Computed values

magnesium palladium telluride (MgPd5Te) (P4/mmm, tetragonal) was studied in PBEsol, where its volume equals 17 Å³/atom. Within HSE06, lanthanum thorium oxide (La2Th2O7) (Fd-3m, cubic) is found to have a calculated band gap of 3.4 eV. Within r2SCAN, zinc gallium zirconium nitride (Zn18GaZr20N40) (P1, triclinic) is found to have a volume of 12 Å³/atom. Within revTPSS, NbZn2Ga (P4/mmm) is found to have a magnetic moment of 0.0 μB/atom. Within r2SCAN+rVV10, K10Cu9Hf10Se30 (Amm2) (no spin) is found to have a calculated band gap of 0.0 eV. Within HSE06, Ta4CuY2CsO14 (P21/c, monoclinic) is found to have a formation energy of -2.9 eV/atom. SnIn4Mg2Na8GeTeSe4S11 (P1, triclinic) was studied in r2SCAN, where its formation energy equals -1.0 eV/atom. Within r2SCAN, lithium aluminum tetrafluoride (P21/c, monoclinic) is found to have a formation energy of -3.6 eV/atom.